formula & space group & system & theory & vacuum work function [eV] \\
\hline
NbTiSi & P$\bar{6}$2m, No. 189 & (10$\bar{1}$0) slab, 11.7 Å thick layer & DFT (r2SCAN) & 4.07 \\